DFT results

We ran GGA-PBEsol on ZnPd₂Sc₂ (Immm, #71) and found that its density of states N(E) averaged over approximately E_F ± 0.2 eV is 0.669 states/eV per atom, its G_VRH is 36.46 GPa, its polycrystalline Young's modulus (Hill) is 99.09 GPa, its direction-averaged Drude plasma frequency is 4.207 eV, its orientation-averaged ρλ product is 12.66 10⁻¹⁶ Ω m² and its Hill-averaged Poisson ratio is 0.359.